Calculated properties

| Formula | Symmetry | Case | Functional | Remark | Result |
|---|---|---|---|---|---|
| Cd5S3SeTe | R3m, No. 160 | - | HSE06 | doubtful: it includes the strain energy of another functional's geometry | formation energy per atom -0.68 eV per atom |
| sodium bismuth selenide Na3BiSe4 | Cmmm, No. 65 | - | PBEsol | - | bulk modulus B0 30 GPa |
| titanium arsenide TiAs | P63/mmc, No. 194 | +1.5% uniaxial strain along [11-20] | r²SCAN | - | electrical resistivity at 300 K 39.0 μΩ·cm |
| Ga6P3SbAs2 | Cm, No. 8 | - | r²SCAN | without LO-TO splitting | maximum zone-center phonon frequency (no LO-TO splitting) 368 1/cm |